2H-WSe2, manganese replacing tungsten; r2SCAN+rVV10 with HSE06 band edges (remark: less sure for a partly filled d or f shell; a charge may not be stable; this method missed its lab check); transition level above valence band (-1/-2): 1.43 eV; transition level below conduction band (-1/-2): 0.07 eV
bare W(110), reaction Hf(NMe2)4 → Hf(NMe2)3* + NMe2* (Hf(NMe2)4 = tetrakis(dimethylamido)hafnium) at a full inhibitor layer of isopropanol (bound by iPrOH → C3H7O* + ½ H2; 4.0 per nm²), less one molecule per cell,, 1.48 nm² cell; r2SCAN+rVV10 (remark: not checked against measurements; the inhibitors move aside, over an unknown barrier); transition-state energy (relative to the separated reactants): 0.74 eV; activation barrier (from the adsorbed state): 1.46 eV; shift of the transition-state energy by the inhibitor (inhibited less uninhibited surface, each at its best site): 4.32 eV
methylated amorphous SiO2 (a model of SiOCH), with 2.8 Si-CH3 and 1.4 OH per nm², reaction O-H* + SiHCl3 → O-SiHCl2* + HCl, 1.45 nm² cell; r2SCAN+rVV10 (remark: not checked against measurements; one patch of a glass that a learned potential made; the slab may have a lower form); reaction energy (from the separated reactants to the adsorbed products): -0.68 eV; reaction energy (from the separated reactants to the separated products): -0.45 eV; desorption energy of the gaseous product: 0.23 eV
yttrium nickel germanide (YNiGe) [Pnma, No. 62], r2SCAN cell and atomic positions, with c > a > b; r2SCAN + Boltzmann transport with a constant mean free path (remark: not checked against measurements); transverse orbital magnetoresistance Δρ/ρ (averaged over three axes, with field times mean free path at 100 T nm): 2.3 %; transverse orbital magnetoresistance Δρ/ρ (averaged over three axes, with field times mean free path at 1000 T nm): 47 %; longitudinal orbital magnetoresistance Δρ/ρ (averaged over three axes, with field times mean free path at 100 T nm): 1.3 %; longitudinal orbital magnetoresistance Δρ/ρ (averaged over three axes, with field times mean free path at 1000 T nm): 23 %
β-Si3N4(0001) with 6.0 F and 6.0 NH per nm², recoil ejection of NH from the surface, kick 50° from the outward normal at a random open azimuth to the group NH as a whole, which has 2 N-Si bonds to the surface and whose N lies 1.32 Å below the highest atom, 1.50 nm² cell at 0 K; HSE06 on r2SCAN geometries (remark: not checked against measurements); frozen-atom removal energy (to take neutral NH far away with every atom frozen): 7.58 eV
aqueous reaction SiF3(N(SiH3)2) + H2SO4 → SiF3(OS(O)2(OH)) + SiH3(NHSiH3), undissociated solutes at 1 mol L⁻¹ in pure water, no explicit solvent molecules; ωB97M-V/SMD//B3LYP-D4 (remark: checked against only a few measurements); Gibbs energy of reaction at 25 °C: 11.4 kJ/mol; electronic energy of reaction: 14.8 kJ/mol
vacuum-separated HfO2 (110) slab containing 8 cation planes and constructed from the non-centrosymmetric orthorhombic structure (space group Pca2_1), polar axis ∥ c, surface O-to-F exchange (2 F per O) at a coverage of 3 exchanged O per 36 Å² on each face; r2SCAN+rVV10 (remark: not checked against measurements; it may have no barrier to the lower form; only metastable); polar displacement in the film's middle as a share of the bulk's (along the bulk's direction): 90 %; polar displacement of the cations relative to the anions in the film's middle (in-plane magnitude): 0.257 Å; polar displacement of the cations relative to the anions in the film's middle (out-of-plane magnitude): 0.000 Å
amorphous phase of Al2O3, reaction Al-O + HBr → Al-Br + H-O of one molecule with one Al-O bond, one bond selected for low E_TS, r = 1.77 Å, CN(attacked Al) = 4 O, CN(leaving O) = 3 Al, θ(Al–O–Al) = 91° and 138° relative to the bond; PBE0-D3(BJ) on r2SCAN+rVV10 geometries (remark: the same calculation in r2SCAN+rVV10 missed its lab check on reaction energies; a learned potential made the glass; other bonds change too; the search is unsure in glasses with a metal; the molecule falls apart with no barrier; the attacked bond doesn't fully break); reaction energy (from the free gas and the empty glass, negative if favourable): -0.09 eV
GaAs(100)-(2×2), ending in As dimers with one H each, band of the As-H stretch of AsH bonded to As and two Ga (4 modes per cell), cell area 1.3 nm²; r2SCAN+rVV10; harmonic wavenumber (intensity-weighted mean): 2177 cm-1; anharmonic wavenumber (Morse estimate): 2096 cm-1; harmonic wavenumber with D in place of H: 1550 cm-1
H-terminated GaN(0001)-(2×2) with N adatoms, neutral S atom on N's site, 1.05 nm² surface cell; HSE06-D3(BJ)//r2SCAN+rVV10 (remark: r2SCAN+rVV10 missed its lab check; includes a rearrangement of the surface; may include the trapping of the dopant's carrier; the polar slab has an unscreened field); segregation energy from the sixth atomic layer to an adatom's place (negative if favourable): -2.00 eV; segregation energy from the sixth atomic layer to the second atomic layer (negative if favourable): -3.14 eV
MoOI2(a) → MoOI(a) + I(a) on the Mo(110) facet; harmonic transition-state theory on r2SCAN+rVV10//rev-vdW-DF2 (remark: the same calculation in rev-vdW-DF2 missed its lab check on barriers); log10 of the forward rate constant in s⁻¹ (200 °C): 11.7; log10 of the forward rate constant in s⁻¹ (300 °C): 11.7; log10 of the forward rate constant in s⁻¹ (400 °C): 11.8; log10 of the backward rate constant in s⁻¹ (300 °C, per site at unit coverages): 7.3
zinc blende Al0.75Sc0.25N with P on 8.33% of the anion sites, stress-free, one quasi-random Al36Sc12P4N44 cell; r2SCAN+rVV10; effective coordination number of Al: 3.7; mean bond length of Al: 1.916 Å; effective coordination number of Sc: 3.9; mean bond length of Sc: 2.095 Å; effective coordination number of N: 3.8; mean bond length of N: 1.938 Å
amorphous mixed oxide of indium, gallium and zinc in the atomic proportions 4:2:3, O atom (neighbours Zn at 1.80 Å (which has 3 O), In at 2.07 Å (6 O), In at 2.14 Å (6 O)), quenched sample no. 1, free of defects; r2SCAN ΔSCF (remark: not checked against measurements; a learned potential made the glass); core-level O 1s binding-energy shift (relative to its element's mean in the defect-free film): 0.16 eV
Ge dangling bond (backed by three O) with added H near the interface of nitrided GeO2 on Ge(001), distance from interface 1 into the amorphous GeO2: 5.1 Å; hybrid DFT (HSE06) (remark: one site in one model; shallow levels aren't counted; a lower structure may be missing); stable charge across the gap of Ge: 0.00 e
HfO2 on In-terminated InP(001), model's only In atom bonded to two O, two P and one H in the InP in a stack; PBEsol on HSE06 geometries (remark: atoms' shifts narrowly missed their lab check; one small model of the interface); initial-state In 3d binding-energy shift (relative to the mean line inside the InP): -0.61 eV
dissociative electron attachment to gas-phase SiF(NCO) yielding F⁻ and Si(NCO); B2GP-PLYP-D3(BJ)//ωB97X-D3(BJ) (remark: not checked against measurements); thermochemical threshold energy at 0 K: 2.92 eV
NiAl intermetallic [Pm-3m, No. 221], aluminum on the nickel site; RPBE + dilute-defect thermodynamics (remark: not checked against measurements); effective formation energy at low temperature (stoichiometric crystal): 1.92 eV
indium gallium zinc oxide (InGaZnO4) [P2/m, No. 10], aluminum replacing gallium adjacent to the oxygen self-interstitial, Ga and Zn ordered in rows, charge +1, spin 1/2, about Cs symmetry, nucleus: Al with 5 O at 1.81 to 1.95 Å, part of the defect, 1.95 Å from the atom with the most spin; PBEsol on HSE06 geometries; quadrupole coupling eQVzz/h of ²⁷Al: 0.84 MHz; net spin on the atom (in its Voronoi cell): -0.001 electrons
amorphous-phase AlF3, reaction Al(NMe2)* + F* + Ga(NMe2)3(g) → Al(NMe2)2* + GaF(NMe2)2(g) at a top Al atom (originally bonded to 5 F), 1.39 nm² surface cell; RPBE//r2SCAN+rVV10 (remark: not checked against measurements; one site of one small amorphous model); reaction energy of the ligand's uptake: 0.53 eV
gas-phase dissociation WCpH2 → WH2 + Cp; CCSD(T)//ωB97X-D3(BJ) (remark: not checked against measurements; a ground state's spin is unsure); bond dissociation energy at 0 K: 4.30 eV
bixbyite In2O3, carbon replacing oxygen adjacent to molybdenum replacing indium, C1-symmetric defect with net charge +3; DFT (r2SCAN); bond length C-O (at the defect): 1.328 Å; net spin moment: 0 μB
single CuInP2S6-type layer of CuInP2S6, nonpolar phase at the polar phase's lattice constants, under +2% biaxial strain; r2SCAN+rVV10 (remark: not checked against measurements); energy relative to the polar form: 317.53 meV per 10-atom cell
first intermediate in the aqueous cleavage of the Ge-Ge bond of GeH2(OH)-GeH3 (a cluster model of germanium) by F⁻, 3 further explicit waters, etchant at 1 mol/L, associative path; at this point: adduct; ωB97M-V/SMD//B3LYP-D4; Ge-Ge Wiberg bond order (bond to the leaving group): 0.96; intrinsic atomic orbital charge on the central Ge: 0.71 e; intrinsic atomic orbital charge on the leaving Ge: 0.23 e; Ge-F Wiberg bond order (new bond): 0.27
cubic perovskite SrTiO3, tantalum in an interstitial position, Δμ_i = 0 for all elements, relative to the elemental phases; r2SCAN with HSE06 band edges (remark: a lower state may be missing; an unsure finite-size correction; not checked against measurements); formation energy with Fermi level in mid gap: -1.52 eV; most stable charge with Fermi level in mid gap: 5 e
pristine RuAl(110), C atom (bonded to O and Co; one of 3 alike) of intact adsorbed dicobalt hexacarbonyl tert-butylacetylene, adsorbed at a surface density of 1.00 × 10¹⁴ per cm²; r2SCAN on r2SCAN+rVV10 geometries (remark: at best metastable, as a reacted form is lower); Bader charge of C (ground state): 0.99 e; Bader charge of C (with the core hole, counting its charge): 0.36 e; adsorbate's gain of Bader electrons with the core hole (which overstates the charge transfer): 0.86; range of the initial-state C 1s shifts over the like atoms (highest less lowest): 0.23 eV
bare TiN(100) versus amorphous SiO2 with 4.1 OH per nm², initial uptake of tricarbonyl(trimethylenemethane)ruthenium after the inhibitor butyl(dimethylamino)dimethylsilane (100 Pa; a full layer wherever it stays), precursor partial pressure 10 Pa; transition-state theory on rev-vdW-DF2//r2SCAN+rVV10 (no better than guessing on published processes) (remark: this method missed its lab check on sticking probabilities; first steps on ideal surfaces, not a film's selectivity; one patch of a glass that a learned potential made; the limits are for a further step that takes 1 s or no time; the reference surface relaxed to a lower form; the slab has a lower form; this approach missed its lab check on selectivity; uptake on SiO2 is rough); lower limit of log10 of the uptake rate on TiN(100) over that on SiO2 (150 °C): 12.8; lower limit of log10 of the uptake rate on TiN(100) over that on SiO2 (250 °C): 8.1; lower limit of log10 of the uptake rate on TiN(100) over that on SiO2 (350 °C): 4.9; upper limit of log10 of the uptake rate on TiN(100) over that on SiO2 (150 °C): 23.3; upper limit of log10 of the uptake rate on TiN(100) over that on SiO2 (250 °C): 21.1; upper limit of log10 of the uptake rate on TiN(100) over that on SiO2 (350 °C): 19.6
pseudomorphic gold on silver (111), 3 ML thick; r2SCAN+rVV10; work function: 5.26 eV; shortest distance from the first layer to substrate Ag: 2.89 Å; Bader charge per atom of the first layer: -0.08 e; magnitude of the top layer's Hirshfeld spin moment per atom: 0.00 μB; top layer's d-band centre relative to the Fermi level: -3.62 eV
the gas-phase dissociative electron attachment e⁻ + AlH2(OSiMe3) → AlH(OSiMe3)⁻ + H; r2SCAN-D4//ωB97X-D3(BJ) (remark: not checked against measurements); thermochemical threshold energy at 0 K: 2.35 eV
Cu2O(100) with 5.6 bridging OH/nm² (model of native copper oxide), reaction [C2H5O]* + Ru(EtCp)2 → EtCp* + [C2H5O]Ru(EtCp) (Ru(EtCp)2 = bis(ethylcyclopentadienyl)ruthenium) at a full inhibitor layer of ethanol (bound by EtOH + OH* → C2H5O* + H2O; 5.6 per nm²), less one molecule per cell,, surface cell area 1.43 nm², p = 10 Pa; transition-state theory on HSE06-D3(BJ)//r2SCAN+rVV10 (remark: not checked against measurements; from a constrained structure, not a true saddle; the final products' energy is unknown; with estimated vibrations); log10 of the net rate per site in s⁻¹, ignoring competing reactions (150 °C): -50.5; log10 of the net rate per site in s⁻¹, ignoring competing reactions (250 °C): -41.0; log10 of the net rate per site in s⁻¹, ignoring competing reactions (350 °C): -34.4
lacunar spinel GaNb4S8, crystal structure from r2SCAN; hybrid DFT (HSE06); ballistic conductance per area (across the (001) plane): 0.182 ×10¹⁵ S/m²; ballistic conductance per area (across the (110) plane): 0.171 ×10¹⁵ S/m²; ballistic conductance per area (across the (111) plane): 0.166 ×10¹⁵ S/m²
gaseous As(CF3)3, name: tris(trifluoromethyl)arsine; r2SCAN-D4//ωB97X-D3(BJ) (remark: not checked against measurements); adiabatic electron affinity: 0.95 eV; anion vertical detachment energy: 2.82 eV
isolated Ir atom on free-standing monolayer 1H-MoS2 with one ring bounded by three vacant S columns, transition state for permeation through the layer; r2SCAN+rVV10; distance from the sheet's mid-plane: 0.00 Å; Bader charge of Ir: -0.78 e; Hirshfeld moment of Ir: 0.03 μB; net spin moment: 1 μB; shortest Ir-Mo distance: 2.31 Å; deformation energy of the sheet: 1.59 eV